r²SCAN+U run on Li3Fe2O5 [P-1, no. 2] finished: mean atomic volume = 8.8 A^3/atom
r²SCAN run on CaBe2Si2 [I4/mmm, no. 139] finished: mean atomic volume = 15.1 A^3/atom